* Ni3Sn4 [C2/m, #12], +1.2% shear, axes [010] and [100]: GAM DOS near EF (about ±0.2 eV) 0.433 states/eV per atom, elastic strain energy 0.325 meV/atom, shear component of the stress tensor 0.473 GPa
* ZrTiAg2Cu2In2 [P-4m2, #115], cell parameters taken from ZrTiPd2Cu2In2: HSE03+SOC DOS near EF (about ±0.2 eV) 0.410 states/eV per atom
* ditungsten nitride (W2N) [P6_3/mmc, #194]: r²SCAN+SOC DOS near EF (about ±0.2 eV) 0.524 states/eV per atom
* ZrTiSi [I4/mmm]: LDA DOS near EF (about ±0.2 eV) 0.930 states/eV per atom
* Cu2CdSiO3Se [Cm, #8]: PBEsol DOS near EF (about ±0.2 eV) 0.170 states/eV per atom, shear modulus (VRH average) 28.51 GPa, modulus of elasticity (Hill average) 78.53 GPa, isotropic Poisson ratio (VRH) 0.377, isotropic aggregate VP 4.922 km/s, transverse acoustic velocity vT in polycrystalline form 2.184 km/s
* FeGaSi [F-43m, #216], cell parameters taken from FeGaGe: r²SCAN-L (remark: doubtful: the cells may be in different spin or electronic states, so their differences needn't come from the stated change) DOS near EF (about ±0.2 eV) 0.602 states/eV per atom, mean Fermi velocity ⟨vF⟩ 5.013 10⁵ m/s
* MoAu4 [R-3m]: r2SCAN DOS near EF (about ±0.2 eV) 0.538 states/eV per atom
* Zn4GaGe [Pmmm, #47]: r²SCAN+SOC DOS near EF (about ±0.2 eV) 0.292 states/eV per atom
* NiAgCu3 [Imm2], +3% biaxial strain in the (001) plane: r²SCAN+rVV10 DOS near EF (about ±0.2 eV) 0.410 states/eV per atom
* VCrNi8 [P4/m, #83], ε_biax = +2.4% in the (001) plane: HSE06 DOS near EF (about ±0.2 eV) 0.492 states/eV per atom, elastic strain energy 6.005 meV/atom, average of the two in-plane principal stresses (tension taken as positive) 3.838 GPa
* TaHf2W3 [P4/mmm, #123], cell parameters taken from TaNb2W3: HSE06 DOS near EF (about ±0.2 eV) 1.022 states/eV per atom
* copper(I) fluoride (CuF) [I4/mmm, #139]: LDA DOS near EF (about ±0.2 eV) 0.624 states/eV per atom, mean Fermi velocity ⟨vF⟩ 1.859 10⁵ m/s, largest local magnetic moment (spin contribution) 0.000 μB
* Y3Pd2Cu [P4/mmm, #123]: HSE06 DOS near EF (about ±0.2 eV) 0.553 states/eV per atom
* NbPt2 [Immm, #71], [010] axis strained uniaxially by +2%: optB86b-vdW DOS near EF (about ±0.2 eV) 0.554 states/eV per atom, mean Fermi velocity ⟨vF⟩ 6.196 10⁵ m/s, elastic strain energy 4.253 meV/atom, uniaxial tensile stress (negative in compression) 4.411 GPa
* Au3InSnBi [R3], +3.6% shear strain between [11-20] and [1-100]: TM DOS near EF (about ±0.2 eV) 0.422 states/eV per atom
* TiNbGe [I4/mmm, #139]: HSE06 DOS near EF (about ±0.2 eV) 0.455 states/eV per atom
* Hf4RhIn [P4/mmm, #123]: HSE06 DOS near EF (about ±0.2 eV) 0.494 states/eV per atom
* AuZn2Ga [P4/mmm]: r²SCAN+SOC DOS near EF (about ±0.2 eV) 0.269 states/eV per atom
* HfNbPd4 [Pmmm, #47]: optB88-vdW DOS near EF (about ±0.2 eV) 0.458 states/eV per atom
* SrPd2In [P6_3/mmc, #194], [11-20] axis strained uniaxially by -1%: r2SCAN DOS near EF (about ±0.2 eV) 0.457 states/eV per atom, elastic strain energy 0.370 meV/atom, uniaxial tensile stress (negative in compression) -0.670 GPa
* TaNiCu2 [P4/mmm, #123]: HSE06 DOS near EF (about ±0.2 eV) 0.517 states/eV per atom, mean Fermi velocity ⟨vF⟩ 4.284 10⁵ m/s
* MnFe2Si [Fm-3m], +1.6% biaxial strain in the (110) plane, other dimensions held: MVS DOS near EF (about ±0.2 eV) 0.953 states/eV per atom, mean Fermi velocity ⟨vF⟩ 3.171 10⁵ m/s, DOS spin polarization near EF -49.44 %, largest local magnetic moment (spin contribution) 2.822 μB
* Ti2Pd3 [C2/m, #12]: r²SCAN+D3(BJ) DOS near EF (about ±0.2 eV) 0.957 states/eV per atom, direction-averaged ωp 3.320 eV, ρ0λ averaged over transport directions 12.79 10⁻¹⁶ Ω m²
* BaPdCuGa [R3m], -1.5% biaxial strain in the (0001) plane: rev-vdW-DF2 DOS near EF (about ±0.2 eV) 0.616 states/eV per atom, mean Fermi velocity ⟨vF⟩ 5.243 10⁵ m/s, average of the two in-plane principal stresses (tension taken as positive) -2.083 GPa